Calculated properties

We ran LDA on Cu2AlGaBr8 (C2) and found that its formation energy is -1.02 eV per atom.
We ran WC on a Re-on-Ca substitution in pyrochlore Ca₂Ta₂O₇ (1/8 substitution) (remark: doubtful) and found that its calculated widest gap near the Fermi level is 1.023 eV.